Calculated properties

CCSD(T)//ωB97X-D3(BJ) gives the gas-phase dissociative ionization e⁻ + isoprene → CH2CHC(CH2)2 + H⁺ + 2 e⁻ (parent molecule: 2-methyl-1,3-butadiene) a minimum energy thermochemically required for the reaction at 0 K of 17.47 eV.